DFT results

Task: estimate the r²SCAN+U+rVV10 result for trigonal sodium hexachloromolybdate(III) (space group P-31c).
Answer: C11 34.2 GPa, C12 19.5 GPa, C13 17.5 GPa, C33 36.9 GPa, C44 11.3 GPa and C15 0.5 GPa